First-principles data

According to DFT-HSE06, Sc3CrO6 (R-3, no. 148) has a calculated bandgap of 4.8 eV.
According to DFT-PBEsol, MnNi4 (I4/m, no. 87) has a D_calc of 9.11 g/cm3, an E_hull (compound itself excluded from the hull) of 31 meV atom⁻¹ and a DOS at E_F of 1.58 per eV per atom.
At the the study of a defect in HSE06 (with r2SCAN's lattice and size correction) level, Ru on In's site in InAl2N3 (Cmc21) shows a donor level below the CBM (HSE06) of 1.24 eV, a HSE06 defect acceptor level above the VBM of 2.96 eV and a distance of the deepest charge transition level from the closer band edge, calculated with HSE06 of 1.24 eV.
At the r2SCAN+rVV10 level, ThTaB4 (110) (Cmmm, no. 65) shows a surface formation energy of 2.6 J/m^2.
According to DFT-r2SCAN, Cr3Ni12Zn (P4/mmm, no. 123) has a D_calc of 8.72 g/cm3, an E_hull (compound itself excluded from the hull) of 30 meV atom⁻¹, a cohesive energy of 4.24 eV per atom and a DOS at E_F of 1.01 per eV per atom.
At the r2SCAN+rVV10 level, Hf3Se (112) (Cmcm, no. 63) shows a surface formation energy of 1.9 J/m^2.
According to r2SCAN, initial state alone, YAlGeO5 (Pbam, no. 55) (element: O) has a site-averaged O 1s BE (initial-state approximation) of 526.35 eV and a range of initial-state O 1s binding energies across sites of 1.38 eV.
At the DFT-HSE06 level, K2PdF5 (Cmcm) shows a calculated E_g (direct) of 3.00 eV and a calculated electronic band gap E_g with SOC included of 2.95 eV.
According to r2SCANh, Ni3AlO6 (R3) (remark: the magnetic order is undecided) has a largest atomic magnetic moment of 1.61 μB and a saturation magnetisation μ_0M_s of 0.00 T.
According to G₀W₀@r2SCAN, Na2SiAs2 (Ibam, no. 72) has a calculated E_g (G0W0) of 1.71 eV.
At the DFT (LDA) level, Ni in an interstitial position in beta-Ta3Ge shows a binding energy of a single interstitial Ni atom of -1.84 eV, an effective volume of one added nickel atom of 13.2 Å³ and a difference in total cell magnetic moment (with minus without one interstitial Ni atom) of 0.00 μB.
At the DFT-r2SCAN level, Ba4MgAg3 (Pmm2, no. 25) shows an enthalpy of formation of -0.2 eV per atom.